Simulation summary

Formula  Symmetry  System  Theory  Remark  Result
amorphous InGaZnO4 (cooled at 270 K/ps)  -  Ga atom (bonded to 4 O; 3.83 Å from the defect) at an O vacancy holding two H (charge 0; as two H on metals; the missing O was bonded to 2 In and 1 Ga; nearest metals Ga at 1.8 Å, In at 2.3 Å, Zn at 2.8 Å, In at 2.9 Å and Zn at 3.5 Å)  HSE06 on r²SCAN geometries  such values missed their lab check; a learned potential made the glass; includes a lasting rearrangement of the glass  quadrupole coupling C_Q of ⁷¹Ga -19.0 MHz
quartz (silica)  P3221  Os-on-Si substitution (Os_Si), charge +1, spin 1/2, about C2 symmetry, nucleus: Os with 4 O at 1.80 to 1.83 Å, part of the defect and with the most spin  PBEsol on HSE06 geometries  -  net spin on the atom (in its Voronoi cell) 0.581 electrons